[transition-state theory on HSE06-D3(BJ)//r2SCAN+rVV10] a-SiO2 (4.1 OH/nm²), trimethylaluminium adsorbed on a full inhibitor layer of bis(dimethylamino)dimethylsilane (bound by SiMe2(NMe2)2 + H* → SiC4H12N* + C2H7N; 2.1 per nm²), cell footprint 1.45 nm², gas pressure set to 10 Pa (remark: not checked against measurements; one patch of a glass that a learned potential made; the slab has a lower form; with estimated vibrations): log10 θ_mol,eq (fractional, non-reactive) at 250 °C = -3.1
[transition-state theory on rev-vdW-DF2//r2SCAN+rVV10] a-Si3N4 surface bearing 4.3 NH2 groups and 4.3 NH groups per nm², RuO4 adsorbed on a full inhibitor layer of butanoic acid (bound by nPrCOOH + NH2* → C4H7O2* + NH3; 4.3 per nm²), less one molecule per cell,, cell footprint 1.16 nm², gas pressure set to 10 Pa (remark: not checked against measurements; one patch of a glass that a learned potential made; the slab has a lower form; with estimated vibrations): log10 θ_mol,eq (fractional, non-reactive) at 250 °C = -8.5
[transition-state theory on r2SCAN+rVV10] bare W(110), W(CO)6 adsorbed, 1.13 nm² cell, gas at 10 Pa (remark: the adsorbed molecule has a nearly broken bond): log10 θ_mol,eq (fractional, non-reactive) at 250 °C = 0.0